r2SCAN+rVV10 with HSE06 band edges predicts that Mg on Cu's site in Cu2InAlTe4 (I-42m) (in the growth that favours it most) (remark: further charges may be stable) has an energy of defect formation with the Fermi level at the gap centre of 0.50 eV.